Calculations on AuAg3In2 in Pm with DFT-PBEsol yield an average DOS within approximately ±0.4 eV of the Fermi level of 0.292 states/eV per atom.
With SevenNet-0+D3(BJ) (machine-learned potential), we obtain for a (001) slab of baddeleyite-type TaNO (7.7 Å thick) a surface energy γ of 1.90 J/m2.
With DFT (LDA), we obtain for the (11-20) surface of MgSnN2 in R3m (5.1 Å film) an ionization energy of 5.19 eV.
With DFT-PBE, we obtain for a (0001) slab of indium in No. 166 (9.8 Å thick) a surface energy γ of 0.34 J/m2. In the lab, In (I4/mmm) shows a mean surface energy of 0.63 J/m² (generally measured just below melting point).
Calculations on a neutral Ga antisite on the As site (GaAs) (site 3 of 4) in GaB₅As₆ in No. 25 (pure-element reservoirs, 24-atom supercell) with DFT (LDA) (remark: doubtful) yield a formation enthalpy of 2.00 eV.
Calculations on a sheet of hafnium ditelluride in No. 164 (3 layers thick) with DFT (LDA) yield a cleavage energy of 0.37 J/m2.
With DFT-HSE06, we obtain for a (112̄0) slab of 9R-zinc sulphide (7.7 Å thick) an E_vac − E_CBM of 3.14 eV. In experiments on ZnS (cubic, F-43m), the electron affinity is 3.9 eV (298 K).
Calculations on SiGe in No. 156 with GLLB-SC yield a theoretical electronic band gap of 1.03 eV. In the lab, Si0.5Ge0.5 (alloy, amorphous) shows an optical gap of 1.45 eV (film, hydrogenated a-Si,Ge:H, about 50 at.% Ge, glow discharge, Tauc plot).